DFT results

Task: estimate the r2SCAN+rVV10 result for the reaction Al-O + HCl → Al-Cl + H-O of one molecule with one Al-O bond in amorphous HfAl2O5 (at one 1.8 Å bond picked as typical, with the attacked Al bonded to 5 O, and the leaving O to 2 Al and 1 Hf at angles of 101° and 103° to the bond, before the molecule comes) (remark: a learned potential made the glass).
Answer: Bader charge of the attacked Al 2.49 e and Bader charge of the leaving O -1.54 e

Task: estimate the r2SCAN+rVV10 result for the reaction Al-O + NH3 → Al-NH2 + H-O of one molecule with one Al-O bond in amorphous LaAlO3 (at one 1.81 Å bond picked as typical, with the attacked Al bonded to 4 O, and the leaving O to 2 Al and 2 La at angles of 94°, 97° and 158° to the bond, with the molecule beside it, before it reacts) (remark: a learned potential made the glass; other bonds change too).
Answer: Bader charge of the attacked Al 2.46 e, Bader charge of the leaving O -1.61 e, Bader charge of the molecule's N -1.43 e and Bader charge of the transferred H 0.45 e